Simulation summary

With HSE06, we obtain for a pair made of interstitial Si and In on a lattice site in silicon (charge 0, spin 1/2, about Cs symmetry, nucleus: Si with 5 Si at 2.33 to 2.56 Å, 2.56 Å from the atom with the most spin, mean of 2 alike) (remark: probably depends on the cell's size) a spin density integrated over the atom's Voronoi cell of 0.029 electrons, a PAW-sphere s spin population of the atom of 0.004 electrons, a local p-channel spin population (PAW-sphere projection) of 0.004 electrons and an integrated d spin density inside the atomic PAW sphere of 0.003 electrons.